## bare Ru(0001) surface, bis(ethylcyclopentadienyl)ruthenium adsorbed on a full inhibitor layer of 1-hexyne (bound by BuCCH → C6H9* + ½ H2; 6.3 per nm²), less one molecule per cell,, 1.57 nm² cell
r2SCAN+rVV10 results
remark: not checked against measurements
E_ads of the molecule (negative = bound): -0.64 eV

## NH₂-functionalized α-cristobalite SiO₂(101) (4.9 groups nm⁻²), butanethiol adsorbed, 1.63 nm² cell
r2SCAN+rVV10 results
remark: not checked against measurements; the slab has a lower form; the surface is metastable, as it has a lower form
E_ads of the molecule (negative = bound): -0.66 eV